First-principles data

Task: estimate the HSE06-D3(BJ)//r²SCAN+rVV10 with a ωB97M-V cluster correction result for the etch step (*O)SiF3 + H2O(g) → *OH + SiF3(OH)(g) (H2O breaking the last Si-O back bond; once the site has reacted with 2 HF) on α-cristobalite SiO2(101) with 4.9 F per nm² (1.63 nm² cell) (remark: not checked against measurements).
Answer: binding energy of the reactant to the surface (negative if bound) -0.51 eV, net energy change from isolated reactants to isolated products 0.24 eV, ΔE_rxn from isolated reactants to adsorbed products (before desorption) -0.36 eV and desorption energy of the gas-phase product 0.60 eV

Task: estimate the HSE06-D3(BJ)//r²SCAN+rVV10 with a ωB97M-V cluster correction result for the etch step Cl2(g) → Cl (held as an anion, near the surface but with no covalent bond to it) + Cl (on the site's own Si and its neighbour Ge), with the surface's Si-Ge parted (the first reaction of Cl2 near the Si-Si back bond of (*Ge)(*GeCl)(*Si)SiCl) on Si0.5Ge0.5(100) (2×1) reconstruction with one Cl on each atom of the dimers (simulation cell with a 1.22 nm² cross-section parallel to the surface) (remark: not checked against measurements; one random arrangement of the alloy).
Answer: initial-state adsorption energy E_ads (negative values indicate binding) -0.18 eV and product energy with respect to the separated reactants 0.21 eV